DFT results

Within HSE, O vacancy with added F near the amorphous Al$_2$O$_3$/amorphous InGaZnO$_4$ interface (2.4 Å into the amorphous InGaZnO4 from interface 1) (remark: one site in one model; a nearby site is lower; a lower state of another sort isn't counted; a lower structure may be missing; not checked against measurements) is found to have a binding energy (positive if bound) relative to interstitial F 6.3 Å into the amorphous InGaZnO4 (Fermi level at the VBM of amorphous InGaZnO4) of 2.12 eV.

Within r2SCAN+rVV10, vacancy-compensated Ba-doped Pca2₁ Hf$_{0.5}$Zr$_{0.5}$O$_2$, Ba on 3.12% of cation sites and vacancies on 1.56% of O sites ((001) film at +1% biaxial strain, one quasi-random Zr16Hf15BaO63 cell, uniform polarization reversal through the tetragonal structure) (remark: this method missed its lab check; the tetragonal structure is distorted; real films switch at far lower fields) is found to have an intrinsic coercive field from the path's steepest slope (forward) of 12.2 MV/cm and an intrinsic coercive field from the path's steepest slope (backward) of 10.1 MV/cm.

Within optB88-vdW on rev-vdW-DF2 geometries, an ordered monolayer of the thiol C12H10S (R-SH → RS* + H*, R = biphenyl-4-yl, H* on a surface anion) on adsorbate-free wurtzite-structure ZnO(10$\bar{1}$0) (2.39 molecules per nm², 2 per cell) (remark: not checked against measurements) is found to have a reaction energy per molecule (from the uncoated surface and the gas, negative if favourable) of -2.91 eV.

the first intermediate in the aqueous cleavage of the Ga-O bond of Ga(OH)2(H2O)-OSi(OH)3 (a cluster model of a silicate of Ga) by H3PO4 (3 further explicit waters, etchant at 1 mol/L, a path on which the metal first binds the new group; at this point: with the bond whole and a new group other than water on the metal) was studied in ωB97M-V/SMD//B3LYP-D4, where its Ga-O Wiberg bond order (bond to the leaving group) equals 0.61, its intrinsic atomic orbital charge on the central Ga equals 1.36 e and its intrinsic atomic orbital charge on the leaving O equals -1.02 e.

Within r²SCAN, an O atom (bonded to 2 In and 2 Zn; 3.24 Å from the defect) at an O vacancy holding one H (charge +1; as H on metal; the missing O was bonded to 4 Zn; nearest metals Zn at 1.9 Å, Zn at 1.9 Å, Zn at 2.0 Å, Zn at 2.5 Å and Zn at 3.5 Å) in amorphous ternary oxide containing indium and zinc in a mole ratio of 1 to 2 (remark: such values missed their lab check; a learned potential made the glass; the sign means little, as η is near 1) is found to have a quadrupole coupling C_Q of ¹⁷O of 1.74 MHz and a field-gradient asymmetry η of 0.96.

Within r²SCAN, migration of the complex of substitutional Cl and a vacancy on Rh sites along the Σ3 (111) symmetric tilt grain boundary about [1$\bar{1}$0] in CsCl-structured RhAl (remark: not checked against measurements) is found to have a segregation energy from the same defect in bulk RhAl (negative if bound) of -1.49 eV.

Within DD-r2SCAN, Zn on Si's site next to interstitial H in diamond cubic Si (Fd-3m) (in its lowest form at each charge) is found to have a relaxation volume (charge 0) of 10.0 Å³, a slope of the formation energy with tensile biaxial strain in the (001) plane (charge 0, minimum over orientations) of -83 meV/%, a slope of the formation energy with tensile biaxial strain in the (001) plane (charge 0, maximum over orientations) of -75 meV/%, a slope of the formation energy with tensile strain under uniaxial stress along [110] (charge 0, minimum over orientations) of -69 meV/% and a slope of the formation energy with tensile strain under uniaxial stress along [110] (charge 0, maximum over orientations) of -2 meV/%.

Within GGA-PBEsol, tetragonal (P42/nmc) Hf0.5Zr0.5O2 with Na on 6.25% of the cation sites and compensating vacancies on 4.69% of the O sites (stress-free, one quasi-random Hf15Zr15Na2O61 cell) (remark: the same calculation in r2SCAN+rVV10 missed its lab check; the tetragonal cell is distorted, and is tetragonal only on average) is found to have an energy relative to the polar Pca21 phase of -49.8 meV per formula unit.

the gas-phase ligand exchange Rh(hfac)(CO)2 + SiH2I2 → RhI(CO)2 + SiH2IOC(CF3)(CHC(CF3)(O)) (hfac: hexafluoroacetylacetonate) was studied in transition-state theory with Eckart tunneling on PW6B95-D3(BJ)//ωB97X-D3(BJ) (remark: not checked against measurements), where its log10 of the rate constant in cm³ molecule⁻¹ s⁻¹ (100 °C, high-pressure limit) equals -24.9, its log10 of the rate constant in cm³ molecule⁻¹ s⁻¹ (200 °C, high-pressure limit) equals -23.1, its log10 of the rate constant in cm³ molecule⁻¹ s⁻¹ (300 °C, high-pressure limit) equals -21.8 and its log10 of the rate constant in cm³ molecule⁻¹ s⁻¹ (400 °C, high-pressure limit) equals -21.0.

Within RPBE//rev-vdW-DF2, SiHI$_3$ adsorbed on the Si-terminated HfSi(210) surface (b < c < a) (remark: the same calculation in rev-vdW-DF2 missed its lab check on binding energies; an adsorbate has partly split; some starts fell apart, so it may be short-lived) is found to have a harmonic free energy of adsorption at 10 Pa (200 °C) of 0.37 eV, a harmonic free energy of adsorption at 10 Pa (300 °C) of 0.64 eV and a harmonic free energy of adsorption at 10 Pa (400 °C) of 0.90 eV.

A metal with a share of the trapped electrons at an O vacancy (charge 0) in amorphous In-Ga oxide (In:Ga = 1:1) was studied in LAK ΔSCF on r2SCAN geometries (remark: not checked against measurements; a learned potential made the glass; some sites may ionize in a larger cell; some sites aren't minima in HSE06; some sites include a lasting rearrangement of the glass), where its core-level In 3d binding-energy shift (relative to its element's mean in the defect-free film, mean over the 7 sites where it's bonded to 5 O) equals -0.43 eV.

Within GGA-PBEsol, the band of the Si-O stretch of OH bonded to Si (mixed with the Si-O stretch of O bonded to Hf and Si; the higher in wavenumber of 2 such; one mode per cell) at the reacting site after the step O-H* + O-HfCl3* → (O)2HfCl2* + HCl (earlier: HfCl4 binds at O-H and loses Cl as HCl) on amorphous SiO$_2$ surface with 4.1 OH groups per nm² (1.5 nm² cell) (remark: not checked against measurements; one small patch, and a learned potential made the glass; the product may have lower forms; rough, from few k-points) is found to have an infrared intensity (per cell, summed over both in-plane directions) of 420 km/mol.

Within HSE, the Li$_{\mathrm{Ga}}$–Sc$_{\mathrm{Ga}}$ center in wurtzite GaN (net spin 3 μB at charge +1 and 2 μB at charge 0) (remark: the same atoms are lower as another defect; the spin is unsure; the carrier changes its orbital on the way; from an extrapolated curve; such barriers missed their lab check, and real ones can be far lower) is found to have a classical capture barrier from the configuration-coordinate curves (hole capture at charge 0) of 0.12 eV and a Marcus capture barrier (hole capture at charge 0) of 0.12 eV.

Si on Hf's site near the interface of amorphous HfO2 on amorphous InGaZn4O7 (2.5 Å into the amorphous HfO2 from interface 1, at a site bonded to 7 O) was studied in HISS (remark: one site in one model; includes a wider rearrangement of the stack; involves a charge at which the stack's own anions bond to each other; not converged with the cell's size; the same calculation in HSE06 missed its lab check), where its effective correlation energy U (charge +1) equals -0.55 eV.

Within ωB97X-D3(BJ), gaseous Se(OiPr)2⁻ (doublet, anion of: diisopropoxoselenium) is found to have a zero-point energy of 5.290 eV.

A K$_{\mathrm{i}}$ center in WN (Pm$\bar{3}$m) was studied in RPBE on r2SCAN geometries (remark: not checked against measurements), where its solution energy (against bulk K) equals 6.58 eV.

An In atom (bonded to 6 O at 2.07 to 2.34 Å) in non-crystalline In–Ga–Zn oxide with [In]:[Ga]:[Zn] = 3:1:1 (defect-free, quenched sample 6) was studied in HSE06 on r2SCAN geometries (remark: such values missed their lab check, which had only other elements; a learned potential made the glass), where its quadrupole coupling C_Q of ¹¹⁵In equals -247 MHz.

The etch step (*C)2Si(OH)2 + H2O(g) + H2O(g) → (*C)Si(OH)3 + *CH + H2O(g) (H2O breaking the Si-C back bond, with a second H2O as the proton's relay; once the site has reacted with 1 H2O) on H/4H-SiC(0001) at a coverage of one H on every surface Si site (0.98 nm² cell) was studied in HSE06-D3(BJ)//r2SCAN+rVV10 (remark: r2SCAN+rVV10 missed its lab check on barriers; a higher saddle may lie on the way; on the hexagonally stacked one of this polytype's two terraces), where its activation barrier (from the adsorbed state) equals 2.87 eV, its transition-state energy (relative to the separated reactants) equals 1.90 eV and its reverse barrier (from the adsorbed products) equals 2.80 eV.

A C atom (bonded to 3 H and N; C-N 1.45 Å; one of 8 alike) of intact adsorbed Ta(NMe2)5 on bare α-Al2O3(0001) (coverage 0.73 per nm²) was studied in r2SCAN+rVV10 (remark: partly dissociated, with a bond stretched by over 18%; at best metastable, as a reacted form is lower), where its shortest bond length C-H equals 1.10 Å, its longest bond length C-H equals 1.11 Å and its height above the adsorbate-free surface's top heavy atom equals 2.5 Å.

CH2C adsorbed on Al/Cu-terminated η2-CuAl(001) (axes b < c < a) was studied in optB88-vdW//rev-vdW-DF2 (remark: the same calculation in rev-vdW-DF2 missed its lab check), where its formation energy (against CH4(g) and H2(g)) equals 2.65 eV.

Within harmonic transition-state theory on r2SCAN+rVV10//rev-vdW-DF2, the reaction Ti(CH3)2(Cp)* → Ti(CH3)2* + (Cp)* on N/Ti-terminated TiN(100) (remark: the same calculation in rev-vdW-DF2 missed its lab check on barriers; the saddle has no imaginary mode on a rigid slab) is found to have a log10 of the forward rate constant in s⁻¹ (200 °C) of -3.8, a log10 of the forward rate constant in s⁻¹ (300 °C) of -0.6, a log10 of the forward rate constant in s⁻¹ (400 °C) of 1.6 and a log10 of the backward rate constant in s⁻¹ (300 °C, per site at unit coverages) of 7.6.

The O atom (of those within 4 Å) whose 1s level changes most at an O vacancy (charge 0) in non-crystalline In–Ga–Zn oxide with [In]:[Ga]:[Zn] = 4:2:3 was studied in LAK ΔSCF on r2SCAN geometries (remark: not checked against measurements; a learned potential made the glass; some sites may ionize in a larger cell; some sites include a lasting rearrangement of the glass), where its core-level O 1s binding-energy shift (relative to its element's mean in the defect-free film, mean over 23 sites) equals -0.23 eV, its core-level O 1s binding-energy shift (relative to its element's mean in the defect-free film, lowest of 23 sites) equals -0.96 eV, its core-level O 1s binding-energy shift (relative to its element's mean in the defect-free film, highest of 23 sites) equals 0.36 eV, its scatter (1σ) of the core-level O 1s binding-energy shift (over 23 sites) equals 0.34 eV, its core-level O 1s binding-energy shift (relative to its element's mean in the defect-free film, mean over the 3 sites where it's bonded to 2 In, 1 Ga and 1 Zn) equals -0.21 eV and its core-level O 1s binding-energy shift (relative to its element's mean in the defect-free film, mean over the 4 sites where it's bonded to 3 In and 1 Zn) equals -0.15 eV.

amorphous W36Si24C40 (melt-quenched) was studied in GGA-PBEsol (remark: some light atoms bonded to each other; a learned potential made the glass), where its density of states at the Fermi level equals 0.35 states/(eV atom).

Within ωB97X-D3(BJ), Mo(NH$_2$)$_2$Cl$_2$ + NH$_3$ → Mo(NH$_2$)$_3$Cl + HCl (gas-phase protonolysis) is found to have a Mo-Cl distance (reacting bond in the first reactant) of 2.28 Å, a Mo-Cl Mayer bond order (reacting bond in the first reactant) of 1.08, a Hirshfeld charge on the Mo in the first reactant of 0.69 e, a H-N distance (reacting bond in the second reactant) of 1.01 Å and a H-N Mayer bond order (reacting bond in the second reactant) of 1.00.

the reaction HF* → F* + H* on Si-terminated C54-TiSi2(111) precovered with 15.4 F per nm² (1.36 nm² cell) was studied in harmonic transition-state theory on optB88-vdW//rev-vdW-DF2 (remark: the same calculation in rev-vdW-DF2 missed its lab check on clean surfaces' barriers; the surface itself rearranges; the layer rearranges into a lower form than its reference; the layer has a lower arrangement that the search missed; counts from the reactant's rearranged layer; may include a further rebuilding of the surface), where its log10 of the forward rate constant in s⁻¹ (200 °C) equals 7.2, its log10 of the forward rate constant in s⁻¹ (300 °C) equals 8.0 and its log10 of the forward rate constant in s⁻¹ (400 °C) equals 8.6.

A surface Hf atom (bonded to 5 O and F, and to Cl of the adsorbate; 3.4 Å below the adsorbate-free surface's top heavy atom) beside intact adsorbed SiCl4 on am-HfO$_2$ with a surface F concentration of 6.7 at./nm² (coverage 0.84 per nm²) was studied in PBEsol ΔSCF on r2SCAN+rVV10 geometries (remark: its lab check passed, but had no case like this; one small patch, and a learned potential made the glass; the surface is metastable, as it has a lower form; its calibration, in a metal, may not carry over; at best metastable, as a reacted form is lower; less sure for a transition metal in a compound), where its core-level Hf 4f7/2 binding energy (from the vacuum level of the adsorbate-free surface, calibrated to one measured line) equals 22.21 eV.

Within rev-vdW-DF2, SiH3 adsorbed on Ru/Si-terminated CsCl-type RuSi(110) precovered with 16.5 Ru per nm² (0.97 nm² cell) (remark: the program warned about an electronic state) is found to have a net Bader charge on the adsorbate of 0.28 e, a work function change on adsorption of -0.11 eV and a highest harmonic wavenumber of the adsorbate of 2095 cm-1.

WF$_6$ on C-type (bixbyite) In$_2$O$_3$(111) after fluorination to 10.1 F per square nanometre (coverage 0.56 per nm², intact) was studied in HSE06-D3//r2SCAN+rVV10 (remark: not checked against measurements; one of several forms of this termination; a bond of the surface opens), where its adsorption energy (negative if bound) equals -0.95 eV.

An ordered monolayer of the phosphonic acid C11H25O3P (R-PO(OH)2 → RPO3H* + ½ H2, R = undecyl) on adsorbate-free RuAl(110) (3.19 molecules per nm², 2 per cell) was studied in r2SCAN+rVV10 on rev-vdW-DF2 geometries (remark: not checked against measurements; r2SCAN+rVV10's magnetism here may be an artefact), where its reaction energy per molecule (from the uncoated surface and the gas, negative if favourable) equals -2.89 eV and its work function of the uncoated surface equals 4.81 eV.

Within r2SCAN on PBEsol geometries, randomly distributed Ni_Cu substitutional defects in Cu (Fm$\bar{3}$m) (5.8 per 100 lattice sites) is found to have a density of states at the Fermi level of 0.31 states/(eV atom).

Within rev-vdW-DF2, HCOO adsorbed on Rh(111) precovered with 1.9 acac per nm² (1.57 nm² cell, acac: acetylacetonate) (remark: this method missed its lab check on clean surfaces) is found to have a formation energy (against H2O(g), CH4(g) and H2(g)) of 1.03 eV.

the first-order saddle point on the gas-phase protolysis pathway from RuOClF$_3$ + HCl to RuOCl$_2$F$_2$ + HF (singlet path) was studied in ωB97X-D3(BJ), where its H-F distance (forming bond) equals 1.33 Å and its H-F Mayer bond order (forming bond) equals 0.25.